DFT results

At the HSE06-D3(BJ)//r2SCAN+rVV10 level, the reaction Zr(NH2)* + 3 F* → Zr vacancy + ZrF3(NH2)(g) at a top Zr atom (originally bonded to 6 F; already out on the surface, 6.4 Å from its lattice site) on fluorinated m-ZrO$_2$($\bar{1}$11) with 18.0 F/nm² (in a rebuilt form of the surface, 1.33 nm² cell) (remark: not checked against measurements; includes a rearrangement of the surface; the surface has many rebuilt forms, and lower ones may exist; the surface is metastable, as it has a lower form) shows an energy required for desorption of the etch product of 2.72 eV. At the RPBE//r2SCAN+rVV10 level, the reaction Al(Me2amd)3* → Al vacancy + Al(Me2amd)3(g) (Me2amd = N,N'-dimethylacetamidinate) at a top Al atom (originally bonded to 6 F) on (01$\bar{1}$2) surface of α-AlF$_3$ at its hexacoordinate site (1.92 nm² cell) (remark: not checked against measurements; a state may be metastable) shows an energy required for desorption of the etch product of 0.21 eV.